| Formula | System | Method | Remark | Core-level Zn 2p binding-energy shift (relative to its element's mean in the defect-free film) [eV] |
|---|---|---|---|---|
| a-InGaZnO (In:Ga:Zn = 2:3:1) | Zn atom (with a share of the trapped electrons; neighbours O at 1.92, 1.93 and 1.98 Å; nearest metal Ga at 2.32 Å; 4.32 Å from the defect) at interstitial H (charge -1; as a hydroxyl; nearest metals In at 2.6 Å, Ga at 2.8 Å, In at 2.9 Å, Ga at 3.0 Å and In at 3.1 Å) | LAK ΔSCF on r2SCAN geometries | not checked against measurements; a learned potential made the glass; metals trap two of the electrons, and in HSE06 such forms are almost never as stable as charge +1; includes a lasting rearrangement of the glass; without the cell's charged background, about 0.2 eV higher per unit of positive charge | -0.75 |